First-principles data

[r2SCAN] BaGeTeO6 (space group P-6c2), neutral vacant oxygen site, O-rich: E_form = 2.95 eV
[r2SCAN] strontium orthogermanate (Sr2GeO4) (space group Fddd): formation energy relative to the convex hull = 22 meV per atom, cohesion energy = 5.41 eV per atom, density = 4.61 g/cm^3
[r2SCAN with HSE06 band edges] SrCa3Hf4O12 (space group Pm), Sr vacancy (remark: further charges may be stable): triple donor level (3+/2+) above E_v = 0.63 eV, triple donor level (3+/2+) below E_c = 5.44 eV, double acceptor level (-/2-) above E_v = 1.36 eV, double acceptor level (-/2-) below E_c = 4.71 eV
[HSE06] Ca2Mg(PO4)2·2H2O (space group P-1), lithium on the calcium site (remark: further charges may be stable): acceptor level (0/-) above E_v = 0.85 eV, acceptor level (0/-) below E_c = 6.63 eV
[r2SCAN] YFe2Si2 (space group I4/mmm), neutral vacant yttrium site, Y-rich: E_form = 4.65 eV
[r2SCAN with HSE06 band edges] antiperovskite Mg3BiN, oxygen on the bismuth site: donor level (+/0) above E_v = 1.04 eV, donor level (+/0) below E_c = 0.22 eV
[r2SCAN] CaPt5(10-11) (space group P6/mmm), top layer a half layer of Pt, then Pt and CaPt2: half the trace of the surface stress tensor (tensile positive) = 1.6 N/m
[r2SCAN+U] Sr3Fe3TaSi2O14 (space group P321): mean atomic volume = 13.4 Å³ per atom
[r2SCAN+rVV10] SrCaZnSbAs(010) (space group Cmc21), top layer Sr, then As: onset of empty surface states below the bulk CB edge = 0.20 eV, half the trace of the surface stress tensor (tensile positive) = -0.1 N/m
[DD-RSH-CAM] Sr4Hf3SnO12 (space group P-1), antimony on the tin site: transition level (+/-) above E_v = 5.42 eV, transition level (+/-) below E_c = 1.85 eV
[r2SCAN] ScPdPtGa (space group F-43m), (110) surface, ending in ScPdPtGa over ScPdPtGa: work function Φ = 4.07 eV
[r2SCAN] YMn4Al8(110) (space group I4/mmm), top layer a half layer of Mn, then 2 Al: γ_surf = 1.77 J/m^2
[r2SCAN] FeSnRuO6(100) (space group P42nm), top layer 3 O, then FeSnRu: work function Φ = 6.50 eV
[HSE06] disilicon dinitride oxide (Si2N2O) (space group Cmc21), vacant nitrogen site paired with a vacant silicon site (remark: v_N–v_Si(-1) can rearrange into a lower defect; v_N–v_Si can rearrange into a lower defect): acceptor level (0/-) above E_v = 1.96 eV, acceptor level (0/-) below E_c = 4.64 eV
[r2SCAN+rVV10 with HSE06 band edges] CsOH·3H2O (space group P21/c), barium on the cesium site: number of unpaired spins in charge state +1 = 0.00, number of unpaired spins in charge state 0 = 1
[PBE0] CaF2 (space group Fm-3m), O on F's site next to O on F's site: binding energy of the complex ((O_F–O_F)× formed from O_F× + O_F×, energy released on pairing) = 1.59 eV, binding energy of the complex ((O_F–O_F)′′ formed from O_F′ + O_F′, energy released on pairing) = -0.68 eV
[r2SCAN with HSE06 band edges] Mg2HgCdS4 (space group I-42m), Mg on Cd's site, in the growth that favours it most (remark: further charges may be stable): midgap formation energy = 0.02 eV
[HSE06] sodium thioarsenite (Na3AsS3) (space group P213), gadolinium on the sodium site, site 4a at 0.82 0.82 0.82 (remark: 4f levels left out): transition level (2+/0) above E_v = 1.90 eV, transition level (2+/0) below E_c = 1.53 eV
[r2SCAN with HSE06 band edges] BiMgVO5 (space group P21/c), fluorine on the oxygen site, site 4e at 0.24 0.03 0.98 (remark: further charges may be stable): number of unpaired spins in charge state +1 = 0.00, number of unpaired spins in charge state 0 = 1
[r2SCAN+rVV10] BaMnS2 (space group Cmcm), (100) surface, ending in BaMnS2 over BaMnS2: E − E_VBM of occupied surface states = 0.16 eV, half the trace of the surface stress tensor (tensile positive) = 0.2 N/m
[r2SCAN with HSE06 band edges] BaLa2ZnO5 (space group I4/mcm), lanthanum antisite on the zinc site, in the growth that favours it most (remark: further charges may be stable): E_f(q = +1, E_F = E_VBM) = 0.13 eV
[r2SCAN with HSE06 band edges] Mg2B24C (space group P-4n2), hydrogen in an interstitial position: ZPL for capture of a valence-band hole (initial charge state 0) = 2.35 eV, E_rel (h⁺ capture at q = 0) = 0.47 eV, free-to-bound emission peak (radiative hole capture, initial q = 0) = 1.88 eV, luminescence band width at room temperature for capture of a hole by the defect with charge 0 = 0.45 eV
[r2SCAN+rVV10 with HSE06 band edges] InSb2S4Cl (space group C2/m), indium antisite on the antimony site, site 4i at 0.45 0 0.22, in the growth that favours it most (remark: further charges may be stable): E_f(q = 0, E_F = E_VBM) = 0.71 eV, E_f(q = -1, E_F = E_VBM) = 2.31 eV, E_f(q = -2, E_F = E_VBM) = 3.90 eV
[HSE06] Mn(OH)Cl (space group Pnma), (001) surface, ending in H over Cl, from the bulk band edges: electron affinity χ = 1.51 eV
[r2SCAN with HSE06 band edges] AgBiSCl2 (space group Cmcm), Ni on Bi's site, in the growth that favours it most: E_f(q = 0, E_F = E_VBM) = 1.85 eV, E_f(q = -1, E_F = E_VBM) = 2.11 eV, E_f(q = -2, E_F = E_VBM) = 3.44 eV, E_f(q = -3, E_F = E_VBM) = 5.69 eV
[HSE06] m-zirconium oxide, fluorine on the oxygen site paired with fluorine in an interstitial position (remark: F_O–F_i(+2) can rearrange into a lower defect; F_O–F_i can rearrange into a lower defect): double donor level (2+/+) above E_v = 0.42 eV, double donor level (2+/+) below E_c = 4.79 eV
[r2SCAN] orthorhombic silver aluminum oxide(010), top layer O, then AgAl, from the bulk band edges: IP = 6.40 eV
[r2SCAN with HSE06 band edges] Li4Ca(BO3)2 (space group Pnnm), fluorine on the oxygen site, site 4g at 0.25 0.86 0 (remark: further charges may be stable): transition level (+/-) above E_v = 4.81 eV, transition level (+/-) below E_c = 1.87 eV
[r2SCAN with HSE06 band edges] Mg2SnGeP4 (space group I-4), Al on Mg's site, site 2a at 0 0 0, in the growth that favours it most (remark: further charges may be stable): midgap formation energy = 0.34 eV
[r2SCAN+rVV10] MgCdZn2Te4 (space group I-42m): mean atomic volume = 31.0 Å³ per atom
[HSE06] HfNb3O6(21-34) (space group R-3), top layer Hf0.5Nb0.5O2 (out of HfNb3O6), then Hf0.5Nb2.5O4 (out of HfNb3O6) and HfNb3O6, from the bulk band edges: IP = 3.92 eV
[r2SCAN] Ti1.5Nb0.5GaC (space group P63/mmc), disordered solid solution: mean atomic volume = 13.8 Å³ per atom